First-principles data

AM05 predicts that lithium tantalum niobium oxide (Li₂TaNbO₆) [R3] (remark: doubtful: it includes the strain energy of another functional's geometry) has an energy of mixing from LiNbO3 and LiTaO3 in the R3c structure of 1.893 meV/atom.